First-principles data

Task: estimate the HSE06 result for a (11-20)-oriented surface of TaZr3C2N2 [R-3m, No. 166] (8.0 Å thick film) (remark: doubtful: it includes the strain energy of another functional's geometry).
Answer: surface energy 3.20 J/m2

Task: estimate the HSE06 result for the (11-20) surface of BaMg2Zn2Ge2 [R-3m] (4.5 Å film).
Answer: calculated smallest direct gap 0.711 eV

Q: What does HSE06 give for a Ge-on-B substitution (GeB) in AlBNP [Pmc2_1, No. 26] (1 out of 8)?
A: The calculated widest gap near the Fermi level is 1.177 eV and the calculated gap between filled and empty levels is 0.000 eV.

Task: estimate the BEEF-vdW result for a neutral Nb vacancy (VNb) in GaZn2Nb [P4/mmm, No. 123] (32-site supercell).
Answer: density of states within about 0.4 eV of the Fermi level 0.238 states/eV per atom

Q: What does BLYP give for a neutral Sn vacancy (VSn) (site 2 of 2) in a sheet of BiSnSbTe4 (28-site supercell)?
A: The calculated widest gap near the Fermi level is 0.682 eV and the calculated gap between filled and empty levels is 0.000 eV.

Q: What does PBEsol give for a (11-20)-oriented surface of ZnLa3N [R-3c, No. 167] (10.6 Å thick film)?
A: The density of states within about 0.2 eV of the Fermi level is 0.951 states/eV per atom.

Q: What does rev-vdW-DF2 give for In8RhSc2 [P4/mmm, No. 123]?
A: The density of states within about 0.4 eV of the Fermi level is 0.406 states/eV per atom.

Task: estimate the PBEsol result for PdIrSi2 [P2_1/m, No. 11].
Answer: volume 14.4 Å³/atom